Computed values

1. cassiterite (stannic oxide), Co_Sn center, charge -1, spin 2, about D2h symmetry, nucleus: Sn with 6 O at 2.05 to 2.09 Å, 3.68 Å from the atom with the most spin, mean of 4 alike: DD-PBE0 on HSE06 geometries local spin population from Voronoi analysis 0.002 electrons
2. zincblende carborundum, Ni_Si center, 3C polytype, charge +1, spin 1/2, about C3v symmetry, nucleus: Si with 4 C at 1.88 to 1.89 Å, 3.07 Å from the atom with the most spin, mean of 3 alike: r2SCAN on HSE06 geometries local spin population from Voronoi analysis 0.005 electrons
3. cubic diamond (carbon), Na_C center, charge -2, spin 1/2, about C3v symmetry, nucleus: C with 4 C at 1.52 to 1.55 Å, 2.23 Å from the atom with the most spin, mean of 3 alike: r2SCAN on HSE06 geometries local spin population from Voronoi analysis 0.038 electrons
4. low quartz (silicon dioxide), Re_Si center, charge 0, spin 1/2, about C2 symmetry, nucleus: Re with 4 O at 1.86 to 1.89 Å, part of the defect and with the most spin: r2SCAN on HSE06 geometries local spin population from Voronoi analysis 0.724 electrons
5. HfZrO4 (space group Pc), C on O's site next to F on O's site, polar orthorhombic phase, Hf and Zr in alternate (001) planes, charge -2, spin 1/2, on the O site with 1 Hf and 2 Zr at a mean 2.11 Å and the O site with 2 Hf and 2 Zr at a mean 2.19 Å, about C1 symmetry, nucleus: Hf with 7 O at 2.05 to 2.26 Å, 3.23 Å from the atom with the most spin: r2SCAN on HSE06 geometries local spin population from Voronoi analysis 0.080 electrons
6. monoclinic HfO2 (space group P21/c), La on Hf's site next to Sn on Hf's site, charge 0, spin 1/2, about C1 symmetry, nucleus: La with 7 O at 2.23 to 2.48 Å, part of the defect, 4.45 Å from the atom with the most spin: PBEsol on HSE06 geometries local spin population from Voronoi analysis 0.019 electrons
7. baddeleyite (zirconium oxide), Sc_Zr–Nb_Zr pair, charge -1, spin 1/2, about C1 symmetry, nucleus: Nb with 7 O at 1.96 to 2.31 Å, part of the defect and with the most spin: DD-PBE0 on HSE06 geometries local spin population from Voronoi analysis 0.758 electrons
8. beta-Si3N4 (space group P63/m), O on N's site next to Si on N's site, charge -1, spin 1/2, on the N site with 3 Si at a mean 1.74 Å and the N site with 3 Si at a mean 1.74 Å, about C1 symmetry, nucleus: Si with 3 N at 1.74 to 1.78 Å and 1 Si at 2.19 Å, 4.72 Å from the atom with the most spin: PBEsol on HSE06 geometries local spin population from Voronoi analysis 0.119 electrons